Calculated properties

LaIrSi3 in I4mm, Al substituting for Si (5-fold site), 6.67% Al by DFT-r2SCAN => lattice parameter a 4.295 Å, c-axis length 9.905 Å, average bond length at the dopant site (5 nearest neighbors) 2.633 Å, relative change in volume per atom 0.678 %
Ca3SSe2 in P-6m2, (11-20) surface, 8.2 Å film by DFT-PBE => E_vac − E_CBM 2.53 eV
Au3Bi in Pmmn by DFT-PBE (remark: doubtful) => density of states within about 0.2 eV of the Fermi energy 0.426 states/eV per atom
zinc-blende AlP in F-43m, (110) surface, 9.7 Å film by r2SCAN+rVV10 => E_vac − E_CBM 4.62 eV
In2Ga4AsSb5 in Pm, #6, Sn substituting for In (Sn_In) (next to 4 Sb), sublattice concentration 1/4 by DFT (LDA) => density of states within about 0.4 eV of the Fermi energy 0.133 states/eV per atom
Mg5ZnO6, (100) film, about 13 Å thick by WC => E_vac − E_CBM 1.47 eV
Ge3Si2 in R-3m, neutral Ge vacancy (next to 4 Si), 30-atom cell, Ge-rich by DFT-PBE (remark: doubtful: it includes the strain energy of another functional's geometry) => E_f 3.18 eV
cubic strontium zirconium oxide in Pm-3m, #221, N substituting for O (N_O), N doping level: 8.33% by optB88-vdW => total spin magnetic moment of the cell 1 μB, largest on-site spin moment 0.393 μB